optB88-vdW run on zinc-blende Sn₀.₅Ge₀.₅(110) surface, 6.6 Å slab, dangling bonds saturated with H (remark: doubtful: it includes the strain energy of another functional's geometry) finished: surface energy referenced to the bulk and molecular H₂ = 0.511 J/m²
MACE-MPA-0+D3(BJ) (machine-learned potential) run on 2H-SiC(10-10) surface (space group P6₃mc), 13.3 Å slab, dangling bonds saturated with H finished: surface energy referenced to the bulk and molecular H₂ = -0.073 J/m²
MACE-MPA-0 (machine-learned potential) run on Si₃GeSn₂(100) surface (space group Imm2), 8.2 Å slab, dangling bonds saturated with H finished: surface energy referenced to the bulk and molecular H₂ = 0.188 J/m²
DFT (PBEsol) run on diamond cubic Si(111) surface (space group Fd-3m), 9.5 Å slab, dangling bonds saturated with H (remark: doubtful: it includes the strain energy of another functional's geometry) finished: surface energy referenced to the bulk and molecular H₂ = 0.147 J/m²
DFT (PBEsol) run on Ge(110) surface (space group Ia-3), 4.9 Å slab, dangling bonds saturated with H finished: surface energy referenced to the bulk and molecular H₂ = 0.372 J/m²
PW91 run on zinc-blende Si₀.₅Ge₀.₅(110) surface, 3.9 Å slab, dangling bonds saturated with H (remark: doubtful: it includes the strain energy of another functional's geometry) finished: surface energy referenced to the bulk and molecular H₂ = 0.189 J/m²
RPBE run on SnSi2Ge3 (space group I-4m2), (100) surface, 4.0 Å film, hydrogen-capped (remark: doubtful: it includes the strain energy of another functional's geometry) finished: surface energy referenced to the bulk and molecular H₂ = 0.145 J/m²
DFT (PBE) run on C (space group Fd-3m), (110) surface, 6.3 Å film, hydrogen-capped finished: surface energy referenced to the bulk and molecular H₂ = -0.815 J/m²